Simulation summary

CaAl2As2 [R-3m] | DFT-r2SCAN | vibrational free energy (50 K) 38 meV/atom | vibrational free energy (100 K) 35 meV/atom | vibrational free energy (200 K) 20 meV/atom | vibrational free energy (298 K) -6 meV/atom | vibrational free energy (600 K) -126 meV/atom | vibrational free energy (1000 K) -344 meV/atom
AgY3O6 [P-1] | DFT-r2SCAN | rms displacement at 298 K (O, a) 0.080 Å | rms displacement at 298 K (O, b) 0.075 Å | rms displacement at 298 K (O, c) 0.081 Å
CsNdS2 [R-3m] | r²SCAN+rVV10 | rms displacement at 298 K (Cs, c) 0.114 Å | rms displacement at 298 K (Cs, perpendicular to c) 0.138 Å | rms displacement at 298 K (Nd, c) 0.098 Å | rms displacement at 298 K (Nd, perpendicular to c) 0.085 Å | rms displacement at 298 K (S, c) 0.098 Å | rms displacement at 298 K (S, perpendicular to c) 0.097 Å
Ti5Si3 [P63/mcm] | DFT-r2SCAN | plasma energy 2.6 eV | root mean square Fermi speed 0.29 ×10⁶ m/s | states of both spins at Fermi level 0.46 per eV per atom | electron phonon coupling lambda 0.26 | transport electron phonon coupling 0.27 | phonon energy below which half of the transport coupling lies 23 meV
A15 Nb3Ge [Pm-3n], Ge 3d core level, reference: germanium, in space group 227 | DFT-r2SCAN | binding energy from the Fermi level 28.48 eV | binding energy shift -0.88 eV | initial state part of the shift -0.62 eV | screening part of the shift -0.26 eV
stannite SnCdCu2S4 [I-42m], electron carriers | HSE06 + SOC | Seebeck coefficient at 600 K (doping 1e+18 per cm³) -350 μV/K | Seebeck coefficient at 600 K (doping 1e+19 per cm³) -168 μV/K | Seebeck coefficient at 600 K (doping 1e+20 per cm³) -56 μV/K
Ni3Si [Pm-3m], at 600 K | DFT-r2SCAN | median free path (heat carriers) 7.3 nm | median speed (heat carriers) 3.2 km/s | median lifetime (heat carriers) 1.7 ps
SrTcO3 [Pnma], at 300 K | DFT-r2SCAN | frequency below which heat is carried (50%) 81 cm-1 | frequency below which heat is carried (90%) 382 cm-1
Sr3In(BO3)3 [R-3], at 300 K | DFT-r2SCAN | cubic forces at classical thermal displacements percent of harmonic 13 | four phonon percent of heat carrying phonons scattering 11 | tunnelling percent of conductivity 24
AlCoLa3S7 [P63] | DFT-r2SCAN | vibrational free energy (50 K) 36 meV/atom | vibrational free energy (100 K) 33 meV/atom | vibrational free energy (200 K) 15 meV/atom | vibrational free energy (298 K) -12 meV/atom | vibrational free energy (600 K) -139 meV/atom | vibrational free energy (1000 K) -366 meV/atom
ZrLa2Se5 [Pnma] | DFT-HSE06 | electronic permittivity 9.15 | refractive index 3.03 | birefringence 0.127 | reflectance below the gap 0.253 | electronic polarisability 34.6 Å³ per formula unit
Tl2C2O4 [P21/c], electrons | HSE06 + SOC | Seebeck coefficient at 900 K (doping 1e+18 per cm³) -777 μV/K | Seebeck coefficient at 900 K (doping 1e+19 per cm³) -578 μV/K | Seebeck coefficient at 900 K (doping 1e+20 per cm³) -381 μV/K | Seebeck coefficient at 900 K (doping 1e+21 per cm³) -192 μV/K
SnAgPr [P63mc] | DFT-HSE06 | undoped Seebeck coefficient (300 K) -17 μV/K | undoped Seebeck coefficient (600 K) -25 μV/K | undoped Seebeck coefficient (900 K) -27 μV/K
Ru3Zr2Sb2 [R3m], at 300 K | DFT-r2SCAN | lattice thermal conductivity within one 100 nm grain (a) 8.0 W/(m K) | lattice thermal conductivity within one 100 nm grain (b) 8.0 W/(m K) | lattice thermal conductivity within one 100 nm grain (c) 6.8 W/(m K)
AlCuTeS [Cc], at 300 K | DFT-r2SCAN | frequency below which heat is carried (50%) 35 cm-1 | frequency below which heat is carried (90%) 58 cm-1
RhSbO4 [I41md] | DFT-r2SCAN | electron Frohlich coupling 0.736 | electron polaron binding 41 meV | electron polaron mass 0.53 m_e | hole Frohlich coupling 1.76 | hole polaron binding 99 meV | hole polaron mass 3.8 m_e
ScFeTeO6 [P42nm], at 600 K | r²SCAN+U | lattice thermal conductivity (a) 6.7 W/(m K) | lattice thermal conductivity (b) 6.7 W/(m K) | lattice thermal conductivity (c) 7.1 W/(m K)
BiGa2BO6 [C2/c], holes | HSE06 + SOC | Seebeck coefficient at 300 K (doping 1e+18 per cm³) 634 μV/K | Seebeck coefficient at 300 K (doping 1e+19 per cm³) 436 μV/K | Seebeck coefficient at 300 K (doping 1e+20 per cm³) 242 μV/K | Seebeck coefficient at 300 K (doping 1e+21 per cm³) 82 μV/K
Ga2SrP2 [R-3m], p-type carriers | r²SCAN + SOC (remark: The undoped crystal's own electrons and holes change the coefficient by 10 μV/K or more up to 10¹⁸ per cm³ at 600 K and up to 10¹⁹ at 900 K, and the second set's often at heavier doping and lower temperature too. Those values hang on the gap, and on giving electrons and holes the same relaxation time. r2SCAN usually makes a gap too narrow. HSE06 gives these bands a gap of 0.56 eV) | Seebeck coefficient at 600 K (doping 1e+18 per cm³) 122 μV/K | Seebeck coefficient at 600 K (doping 1e+19 per cm³) 188 μV/K | Seebeck coefficient at 600 K (doping 1e+20 per cm³) 72 μV/K
SnSCNF [Pnma] | r²SCAN+rVV10 | rms displacement at 298 K (F, a) 0.169 Å | rms displacement at 298 K (F, b) 0.119 Å | rms displacement at 298 K (F, c) 0.214 Å
Fe2MgO4 [Fd-3m] | r²SCAN+U and HSE06 | strongest infrared line 336 cm-1 | strongest infrared line's intensity 4599 km/mol | total infrared intensity 5571 km/mol | highest polar longitudinal frequency 676 cm-1
Al12CaSi4O27 [P-3] | DFT-r2SCAN | energy above hull 27 meV/atom | cohesive energy 6.42 eV/atom | density 3.87 g/cm³
CaMnSiO4(OH) [P212121] | r²SCAN+U and HSE06 | elastic constant (C11) 208 GPa | elastic constant (C12) 46.5 GPa | elastic constant (C13) 84.2 GPa | elastic constant (C22) 178 GPa | elastic constant (C23) 89.6 GPa | elastic constant (C33) 227 GPa
YF3 [P63/m], at 300 K | DFT-r2SCAN | frequency below which heat is carried in 100 nm grains (50%) 94 cm-1 | frequency below which heat is carried in 100 nm grains (90%) 239 cm-1
Sr6BiFeB6O18 [R-3] | r²SCAN+U and HSE06 | highest polar longitudinal frequency 1352 cm-1
Sb2O6S [P21212] | r²SCAN+rVV10 | volume 14.9 Å³/atom
LiNbO3-type ZnGeO3 [R3c] | DFT-r2SCAN | static dielectric constant 18.0
ZrFeTe [F-43m] | HSE06 + SOC | undoped Seebeck coefficient (900 K) 87 μV/K
fischesserite (AuAg3Se2) | DFT-r2SCAN | rms displacement along one axis (Se, 0 K) 4.8 pm | rms displacement along one axis (Se, 300 K) 13.4 pm | rms displacement along one axis (Ag, 0 K) 5.1 pm | rms displacement along one axis (Ag, 300 K) 15.2 pm | rms displacement along one axis (Au, 0 K) 4.3 pm | rms displacement along one axis (Au, 300 K) 14.5 pm
AgBS2 [I-42d], at 300 K | DFT-r2SCAN | lattice thermal conductivity 2.7 W/(m K) | isotopically pure lattice thermal conductivity 2.8 W/(m K) | lattice thermal conductivity in 100 nm grains 2.3 W/(m K) | lattice thermal diffusivity 1.3 mm²/s | isochoric heat capacity 2.08 MJ/(m³ K) | heat capacity weighted anharmonic linewidth percent of frequency 2.8
IrSe2F [R3m], at 300 K | r²SCAN+rVV10 | lattice thermal conductivity 9.7 W/(m K) | isotopically pure lattice thermal conductivity 9.8 W/(m K) | lattice thermal conductivity in 100 nm grains 5.4 W/(m K) | lattice thermal diffusivity 5.2 mm²/s | isochoric heat capacity 1.85 MJ/(m³ K) | heat capacity weighted anharmonic linewidth percent of frequency 1.7
SrLa2O4 [Cmcm], electrons | HSE06 + SOC | Seebeck coefficient at 300 K (doping 1e+18 per cm³) -477 μV/K | Seebeck coefficient at 300 K (doping 1e+19 per cm³) -282 μV/K | Seebeck coefficient at 300 K (doping 1e+20 per cm³) -112 μV/K | Seebeck coefficient at 300 K (doping 1e+21 per cm³) -28 μV/K